Computed values

Crystal  System  Method  Remark  Result
clean a-HfO$_2$ surface  reaction [C2H6N]* + Ru(EtCp)2 → EtCp* + [C2H6N]Ru(EtCp) (Ru(EtCp)2 = bis(ethylcyclopentadienyl)ruthenium) at a full inhibitor layer of (dimethylamino)trimethylsilane (bound by SiMe3(NMe2) → SiC3H9* + C2H6N*; 0.8 per nm²), 1.19 nm² cell  optB88-vdW//r²SCAN+rVV10  not checked against measurements; an unconfirmed saddle; one patch of a glass that a learned potential made  E$_{TS}$ − E(separated reactants) 2.30 eV; energy barrier with respect to the adsorbed state 3.60 eV
clean Mo(110) surface  reaction [C6H5N]H* + Al(iBu)3 → [C6H5N]Al(iBu)2* + isobutane (Al(iBu)3 = triisobutylaluminium) at a full inhibitor layer of aniline (bound by aniline → C6H6N* + ½ H2; 2.6 per nm²), 1.54 nm² cell  r²SCAN+rVV10  not checked against measurements  E$_{TS}$ − E(separated reactants) 0.00 eV; energy barrier with respect to the adsorbed state 1.14 eV; reaction energy from the separated reactants to the adsorbed products -1.76 eV; overall reaction energy, separated reactants to separated products -1.35 eV
OH-terminated amorphous SiO$_2$ (4.1 OH nm⁻²)  reaction [C8H17O3P]H* + HfCl4 → [C8H17O3P]HfCl3* + HCl at a full inhibitor layer of octylphosphonic acid (bound by OctPO3H2 + OH* → PC8H18O3* + H2O; 4.1 per nm²), less one molecule per cell,, 1.45 nm² cell  ωB97M-V//r²SCAN+rVV10  not checked against measurements; a higher saddle may lie on the way; from a constrained structure, not a true saddle; one patch of a glass that a learned potential made; the products lie above the transition state; the reference layer relaxed to a lower form; the slab has a lower form  E$_{TS}$ − E(separated reactants) -0.49 eV
amorphous MoO$_3$ surface bearing 4.1 OH groups per square nanometer, a model of the native oxide on Mo metal  reaction O-H* + Ru(tmm)(CO)3 → O-Ru(CO)3(tmm·H)* (Ru(tmm)(CO)3 = tricarbonyl(trimethylenemethane)ruthenium) at a full inhibitor layer of aniline (bound by aniline + OH* → C6H6N* + H2O; 2.7 per nm²), less one molecule per cell,, 1.46 nm² cell  rev-vdW-DF2//r²SCAN+rVV10  not checked against measurements; from a constrained structure, not a true saddle; one patch of a glass that a learned potential made  E$_{TS}$ − E(separated reactants) 0.25 eV; energy barrier with respect to the adsorbed state 1.11 eV; shift of the transition-state energy by the inhibitor, inhibited less uninhibited surface, each at its best site 0.07 eV
bare W-terminated (0001) surface of WC  reaction Hf(NEtMe)4 → Hf(NEtMe)3* + NEtMe* (Hf(NEtMe)4 = tetrakis(ethylmethylamido)hafnium), 0.88 nm² cell  r²SCAN+rVV10  this method missed its lab check on barriers; crowded by its periodic images  E$_{TS}$ − E(separated reactants) -3.05 eV
clean a-Al$_2$O$_3$ surface  reaction RuCp2 → Ru(C5H5)* + C5H5* (RuCp2 = bis(cyclopentadienyl)ruthenium), 1.11 nm² cell  HSE06-D3(BJ)//r²SCAN+rVV10  r2SCAN+rVV10 missed its lab check on barriers; a lower path may exist; one patch of a glass that a learned potential made  E$_{TS}$ − E(separated reactants) 1.38 eV
bare TiN(100)  reaction Rh(acac)3 → Rh(acac)2* + acac* (Rh(acac)3 = tris(acetylacetonato)rhodium), 1.78 nm² cell  r²SCAN+rVV10  this method missed its lab check on barriers; a higher saddle may lie on the way  E$_{TS}$ − E(separated reactants) -3.74 eV
amorphous Si$_3$N$_4$ film surface with NH$_2$ and NH site densities of 4.3 and 4.3 nm⁻², respectively  reaction N-H* + MoO2Cl2 → N-MoO2Cl* + HCl at a full inhibitor layer of octylphosphonic acid (bound by OctPO3H2 + NH2* → PC8H18O3* + NH3; 4.3 per nm²), 1.16 nm² cell  HSE06-D3(BJ)//r²SCAN+rVV10  not checked against measurements; from a constrained structure, not a true saddle; its edge-sharing tetrahedra may be unusually reactive; one patch of a glass that a learned potential made; other bonds change too; the slab has a lower form; the true top may be higher  E$_{TS}$ − E(separated reactants) 1.12 eV; energy barrier with respect to the adsorbed state 1.57 eV
clean W(110) surface  reaction [C4H7O]* + Mo(cht)(CO)3 → [C4H7O]Mo(cht)(CO)2* + CO (Mo(cht)(CO)3 = tricarbonyl(cycloheptatriene)molybdenum) at a full inhibitor layer of butanal (bound by butanal → C4H7O* + ½ H2; 4.0 per nm²), less one molecule per cell,, 1.48 nm² cell  r²SCAN+rVV10  not checked against measurements; a spectator ligand has slipped on or left its metal; an unconfirmed saddle  E$_{TS}$ − E(separated reactants) -1.08 eV; energy barrier with respect to the adsorbed state 2.12 eV
clean Cu(111) surface  reaction [C5H4N]* + HfCp2Me2 → Me* + [C5H4N]Hf(C5H5)2Me* (HfCp2Me2 = bis(cyclopentadienyl)dimethylhafnium) at a full inhibitor layer of pyridine (bound by pyridine → C5H4N* + ½ H2; 4.7 per nm²), 1.48 nm² cell  optB88-vdW//r²SCAN+rVV10  not checked against measurements; from a constrained structure, not a true saddle  E$_{TS}$ − E(separated reactants) 4.49 eV; energy barrier with respect to the adsorbed state 5.26 eV
OH-terminated wz-CoO(0001), 5.7 bridge-bonded OH per nm², a model for cobalt's native oxide  reaction Ru(EtCp)2 → C14H17Ru* + H* (by C-H scission, and then H2O leaves to the gas; Ru(EtCp)2 = bis(ethylcyclopentadienyl)ruthenium) at a full inhibitor layer of 3-hexyne (bound by hexyne + H* → C6H11*; 2.8 per nm²), 1.40 nm² cell  rev-vdW-DF2//r²SCAN+rVV10  not checked against measurements; from a constrained structure, not a true saddle; the highest top is that of the by-product's leaving; the true top may be higher; this method nearly closes the oxide's gap  E$_{TS}$ − E(separated reactants) 2.15 eV; energy barrier with respect to the adsorbed state 2.72 eV; energy of an earlier top, at which the bonds change (relative to the separated reactants) 2.09 eV
amorphous WO3 with 4.1 OH per nm² (a model of tungsten's native oxide)  reaction O-[C6H11]* + MoO2Cl2 → O-MoOCl2(O[C6H11])* at a full inhibitor layer of 3-hexyne (bound by hexyne + H* → C6H11*; 2.7 per nm²), less one molecule per cell,, 1.46 nm² cell  optB88-vdW//r²SCAN+rVV10  not checked against measurements; one patch of a glass that a learned potential made  E$_{TS}$ − E(separated reactants) 1.37 eV; energy barrier with respect to the adsorbed state 2.08 eV; reaction energy from the separated reactants to the adsorbed products -0.35 eV